Al2PAs in P-1 was studied in SCAN+rVV10, where its calculated energy gap equals 0.0 eV.
Within MACE-MPA-0 (machine-learned potential), Zn2HfSnO6 in No. 14 is found to have a modulus of rigidity (Hill average) of 83.05 GPa, a Hill-averaged Young's modulus of 215.4 GPa, a highest Gamma-point phonon wavenumber of the calculated cell of 703.7 1/cm, a Voigt-Reuss-Hill Poisson ratio ν_VRH of 0.297, a polycrystalline longitudinal sound velocity of 6.167 km/s and a polycrystalline transverse sound velocity of 3.314 km/s.
GaB4P4Sb in No. 82 was studied in r2SCAN, where its cell length a equals 7.650 Å and its unit-cell edge length c equals 4.878 Å.
Within r2SCAN+rVV10, Co6HfZr2Si6 in I4/mmm is found to have a ΔE_f of -0.8 eV per atom.